Simulation summary

We ran PET-MAD-S 1.6 (machine-learned potential) on CsRbH$_2$Po$_2$ (#38) and found that its energy relative to the composition-weighted average of RbHPo and CsHPo in their Amm2 forms is 5.762 meV/atom.
We ran r2SCAN+SOC on Cs$_3$RbH$_4$Po$_4$ (#44) (remark: doubtful: it includes the strain energy of another functional's geometry) and found that its energy relative to the composition-weighted average of RbHPo and CsHPo in their Amm2 forms is 2.505 meV/atom.